{"formula": "SnGe₃S₄", "case": "sheet", "xc": "DFT (PBEsol)", "mixing enthalpy ΔH_mix with respect to GeS and SnS in the same 2D structure [meV/atom]": 7.846}